Crystal; Symmetry; Method; Enthalpy of formation [eV per atom]
ScVPt6; Fm-3m, cubic; r²SCAN; -0.82
LiGa2AsTe2; Cmc21, orthorhombic; r2SCAN+rVV10; -0.59